| formula | system | functional | remark | bond dissociation energy (BDE) at 0 K [eV] |
|---|---|---|---|---|
| gas-phase dissociation TaF5(NMe3) → TaF5 + NMe3 | - | PBE0-D3(BJ)//ωB97X-D3(BJ) | not checked against measurements | 1.33 |
| gas-phase dissociation MoO2(NEt2) → MoO(NEt2) + O | - | ωB97M-V//ωB97X-D3(BJ) | not checked against measurements | 6.49 |
| gas-phase dissociation Hf(NEt2)2 → Hf(NEt2) + NEt2 | - | ωB97M-V//ωB97X-D3(BJ) | not checked against measurements | 3.73 |
| the gas-phase dissociation Si(SiCl3) → Si + SiCl3 | - | CCSD(T)//ωB97X-D3(BJ) | not checked against measurements | 2.69 |
| bond scission in a free NbF5(AsH3) molecule to form NbF5 and AsH3 | - | B2GP-PLYP-D3(BJ)//ωB97X-D3(BJ) | not checked against measurements | 0.49 |
| gas-phase dissociation Mo(EtCp)(CO)2 → Mo(EtCp)(CO) + CO | - | PBE0-D3(BJ)//ωB97X-D3(BJ) | not checked against measurements | 2.21 |
| gas-phase dissociation InCl(OiPr) → In(OiPr) + Cl | - | PBE0-D3(BJ)//ωB97X-D3(BJ) | not checked against measurements | 2.13 |
| bond scission in a free Re(OH)2 molecule to form Re(OH) and OH | - | r²SCAN-D4//ωB97X-D3(BJ) | not checked against measurements; a ground state's spin is unsure | 4.64 |
| gas-phase atomization of SeF to Se + F | - | PBE0-D3(BJ)//ωB97X-D3(BJ) | not checked against measurements | 3.39 |
| gas-phase dissociation TiMeCl → TiCl + CH3 | - | ωB97M-V//ωB97X-D3(BJ) | not checked against measurements | 2.75 |
| gas-phase dissociation i-C3F7OCH3 → (CF3)2CFOCH2 + H | parent molecule: heptafluoroisopropyl methyl ether | B2GP-PLYP-D3(BJ)//ωB97X-D3(BJ) | not checked against measurements | 4.16 |
| gas-phase dissociation Si(OH)(OMe)2 → Si(OH)(OMe) + OCH3 | - | PBE0-D3(BJ)//ωB97X-D3(BJ) | not checked against measurements | 2.79 |
| CS2 → CS + S (gas phase) | - | CCSD(T)//ωB97X-D3(BJ) | not checked against measurements | 4.45 |
| gas-phase dissociation Ir(MeCp)(C2H4)2 → Ir(C2H4)2 + MeCp | - | ωB97M-V//ωB97X-D3(BJ) | not checked against measurements | 3.73 |
| bond scission in a free HfH3(SH) molecule to form HfH3 and SH | - | PBE0-D3(BJ)//ωB97X-D3(BJ) | not checked against measurements | 4.28 |
| the gas-phase dissociation SiF3(OH) → SiF3 + OH | - | PBE0-D3(BJ)//ωB97X-D3(BJ) | not checked against measurements | 5.70 |
| gas-phase dissociation HfCl4(py) → HfCl4 + pyridine | py: pyridine | ωB97M-V//ωB97X-D3(BJ) | not checked against measurements | 1.02 |
| gas-phase dissociation CoCl2(NCMe) → CoCl2 + MeCN | NCMe: acetonitrile | PBE0-D3(BJ)//ωB97X-D3(BJ) | not checked against measurements | 0.91 |
| the gas-phase dissociation ZnEt2(AsH3) → ZnEt2 + AsH3 | - | PBE0-D3(BJ)//ωB97X-D3(BJ) | not checked against measurements | 0.13 |
| the gas-phase dissociation CHBrI2 → CHBrI + I | - | CCSD(T)//ωB97X-D3(BJ) | not checked against measurements | 1.88 |
| bond scission in a free GeCl2(CO) molecule to form GeCl2 and CO | - | PBE0-D3(BJ)//ωB97X-D3(BJ) | not checked against measurements | 0.16 |
| bond scission in a free MgH(NH2) molecule to form MgH and NH2 | - | ωB97M-V//ωB97X-D3(BJ) | not checked against measurements | 3.68 |
| gas-phase dissociation RhCp2 → RhCp + Cp | - | B2GP-PLYP-D3(BJ)//ωB97X-D3(BJ) | not checked against measurements | 4.13 |
| GeFCl2 → GeCl2 + F (gas phase) | - | B2GP-PLYP-D3(BJ)//ωB97X-D3(BJ) | not checked against measurements | 3.16 |